DFT results

Crystal	Space group	System	Theory	Density of states N(E) averaged over approximately EF ± 0.4 eV [states/eV per atom]
V₂HfTa₂C₅	R3m, no. 160	N_C (next to 3 Hf and 3 Ta), 1 out of 20	DFT (PBEsol)	0.392
In4Ga3As2Sb5	P1	neutral In-on-As antisite (next to 4 Ga and 2 In), 28-atom cell	DFT (r2SCAN)	0.438
Sc₃C₂	P3̄m1, no. 164	-	DFT (r2SCAN)	0.348
Ti₅Nb₅Mo₂	C2/m, no. 12	neutral V_Ti (next to 6 Mo, 6 Nb and 2 Ti), 36 atoms/cell	DFT (r2SCAN)	1.359
TiCo₂Ni₃Al₄	P4mm, no. 99	-	TPSS	0.662
Ti₂Sn₃SSe₉	P1, no. 1	-	MS-PBEl	0.329
Y₄RuIr	C2/c, no. 15	-	HSEsol	0.618
A15 Ta3Au	Pm-3n	Re substituting for Ta, 1 in 24	r²SCAN+rVV10	1.014
TaNbC₂	R3m, no. 160	P_C (site 3 of 8), doped with 12.5% phosphorus	r²SCAN+SOC	0.351
In₄Ga₃AlSe₈	P4̄2m, no. 111	neutral V_Ga (site 3 of 3), 32 atoms/cell	DFT (PBEsol)	0.393
Mg₂PdNi	P4/mmm, no. 123	Sn_Mg, 1 out of 16	MVS	0.402
Ba₂Pt₃AuGa₄	P4̄m2, no. 115	neutral Auᵢ, 30 atoms/cell	DFT (PBEsol)	0.487